Computed values

Task: estimate the HISS result for oxygen vacancy with incorporated nitrogen near the interface of amorphous SiO2 on amorphous InGaZnO4, model 2 (0.4 Å deep in a-SiO2, measured from interface 1) (remark: one site in one model; shallow levels aren't counted).
Answer: stable charge state at the VBM of amorphous InGaZnO4 1 e and stable charge q with the Fermi energy at the amorphous InGaZnO4 conduction-band edge -1 e